Computed values

Calculations on LiCuPO4 (space group R-3) with PBE (remark: not the ground state) yield a density of 3.405 g/cm³, a mean distance to the nearest neighbour of 1.666 Å, a lattice constant a of 4.892 Å, a lattice constant c of 23.36 Å and a mean distance from the Cu site to its 6 nearest neighbours of 2.136 Å.